Simulation summary

| Crystal | Space group | System | Method | Remark | Result |
|---|---|---|---|---|---|
| Cu7Al | Fm-3m | Zn substituting for Al, 1 in 4 | HSE06 | - | density of states within about 0.4 eV of the Fermi level 0.224 states/eV per atom |
| Ca6ZnGa | I4/mmm, #139 | neutral Ga-on-Zn antisite (Ga_Zn), 32-site supercell | PBEsol | doubtful: it relaxed to a cell whose proportions differ from the given one's by over 8% | density of states within about 0.4 eV of the Fermi level 0.849 states/eV per atom |
| HfZrCo2Ni2In2 | P-4m2, #115 | - | BEEF-vdW | - | density of states within about 0.4 eV of the Fermi level 0.765 states/eV per atom; spin polarisation near the Fermi level -13.36 %; largest spin moment on one atom 0.874 μB |
| Li2HgHF6 | C2/m, #12 | neutral Li vacancy (V_Li), 30-site supercell | PBEsol | - | density of states within about 0.4 eV of the Fermi level 0.242 states/eV per atom |
| Ta5MoN6 | P-6, #174 | - | PBEsol | - | density of states within about 0.4 eV of the Fermi level 0.307 states/eV per atom; shear modulus (Hill average) 165.7 GPa; Young's modulus (Hill average) 424.9 GPa; elastic constant C11 511.9 GPa; elastic constant C12 247.4 GPa; elastic constant C13 187.1 GPa |
| MgRhPdGa | F-43m, #216 | - | HISS | - | density of states within about 0.4 eV of the Fermi level 0.297 states/eV per atom |
| La9In3N2 | P-3m1 | S substituting for N, 1 in 4 | HSE12s | - | density of states within about 0.4 eV of the Fermi level 0.650 states/eV per atom |
| CaPt4Si2 | P42/mnm, #136 | Hf-for-Ca substitution (Hf_Ca), on 1 of 4 sublattice sites | r2SCAN | - | density of states within about 0.4 eV of the Fermi level 0.406 states/eV per atom |
| TaRu2RhAl2 | P4mm, #99 | neutral Rh-on-Ru antisite (Rh_Ru) (site 2 of 4), 48-site supercell | PBEsol | - | density of states within about 0.4 eV of the Fermi level 0.581 states/eV per atom |
| Y2Cr2C3 | C2/m | B substituting for C (3-fold site), 1 in 12 | PBEsol | - | density of states within about 0.4 eV of the Fermi level 0.608 states/eV per atom |
| Hf2NbVN4 | Cm, #8 | neutral vanadium vacancy (Vac_V), 32-site supercell | OFR2 | - | density of states within about 0.4 eV of the Fermi level 0.262 states/eV per atom |
| Zr6NbC7 | R-3m, #166 | Mn-for-Zr substitution (Mn_Zr) (site 1 of 3), on 1 of 18 sublattice sites | PBEsol | - | density of states within about 0.4 eV of the Fermi level 0.240 states/eV per atom; spin polarisation near the Fermi level 2.59 %; net spin moment of the cell 2.597 μB; largest spin moment on one atom 2.439 μB |
| Pt3Si | Pnma | Co substituting for Pt (site 2 of 2), 1 in 24 | HSE12s | - | density of states within about 0.4 eV of the Fermi level 0.227 states/eV per atom; spin polarisation near the Fermi level -0.97 %; net spin moment of the cell 1.959 μB; largest spin moment on one atom 2.028 μB |
| fluorite-type PtIn2 | - | - | PBEsol | - | density of states within about 0.4 eV of the Fermi level 0.413 states/eV per atom |
| LaIrAl | P-62m, #189 | Ga-for-Al substitution (Ga_Al), Ga doping level: 16.7% | rSCAN | - | density of states within about 0.4 eV of the Fermi level 0.651 states/eV per atom |
| Ta3AsP2 | P-6m2, #187 | S-for-P substitution (S_P), on 1 of 8 sublattice sites | AM05 | - | density of states within about 0.4 eV of the Fermi level 0.193 states/eV per atom |
| Sn8Ge3Si5 | Pm, #6 | As-for-Sn substitution (As_Sn) (site 2 of 8), on 1 of 16 sublattice sites | LDA | - | density of states within about 0.4 eV of the Fermi level 0.186 states/eV per atom |
| Ba6Os2N6O | R-3, #148 | neutral H in an interstitial position (H_i), 30-site supercell | r2SCAN | - | density of states within about 0.4 eV of the Fermi level 0.303 states/eV per atom; spin polarisation near the Fermi level 70.38 %; net spin moment of the cell 5 μB; largest spin moment on one atom 0.467 μB |
| Ru3CoAgAl5 | Cm, #8 | - | PBEsol | - | density of states within about 0.4 eV of the Fermi level 0.531 states/eV per atom; spin polarisation near the Fermi level -31.92 %; largest spin moment on one atom 1.775 μB |
| Mg3Y3PtPd2 | P31m, #157 | - | r2SCAN | - | density of states within about 0.4 eV of the Fermi level 0.690 states/eV per atom |
| La2Ir4ZnGe3 | P-4m2, #115 | Ga-for-Zn substitution (Ga_Zn), on 1 of 4 sublattice sites | HSE06 | - | density of states within about 0.4 eV of the Fermi level 0.444 states/eV per atom |
| Ba2IrO4 | I4/mmm, #139 | K-for-Ba substitution (K_Ba), on 1 of 10 sublattice sites | r2SCAN+SOC | - | density of states within about 0.4 eV of the Fermi level 0.413 states/eV per atom |
| Zr2CoGe2 | C2/m | Hf substituting for Zr (15-fold site), 25% Hf | HSE06 | - | density of states within about 0.4 eV of the Fermi level 0.438 states/eV per atom |
| Sc4BiAsSe2 | P2/m, #10 | neutral As vacancy (V_As), 32-site supercell | HSE06 | - | density of states within about 0.4 eV of the Fermi level 0.393 states/eV per atom |